Calculated properties

Compound	Symmetry	Theory	Energy of formation [eV/atom]
Mg6GaSi2	Immm	r2SCAN meta-GGA	-0.05
La8PtP3Te4	R-3m	r2SCAN+rVV10	-1.79
Cs2PtAs	Amm2	r2SCAN+rVV10	-0.53
La2NpN4	Pbam	r2SCAN meta-GGA	-1.59
C12H8Cl2O9Pb2S2	P-1	r2SCAN+rVV10	-0.59
Sc3Pt2Ga	P4/mmm	r2SCAN meta-GGA	-1.10
Y4SbAs2Te	P2/m	r2SCAN+rVV10	-1.70
NiRhSn4	I4/mcm	r2SCAN meta-GGA	-0.17